Simulation summary

- low-density amorphous InGaZnO4 (5.53 g/cm³), O atom (bonded to 2 In, 1 Ga and 1 Zn at 1.91 to 2.42 Å), defect-free, melt-quenched sample 7: LAK on r2SCAN geometries (remark: such values missed their lab check; a learned potential made the glass; the sign means little, as η is near 1) ¹⁷O QCC (C_Q) -2.63 MHz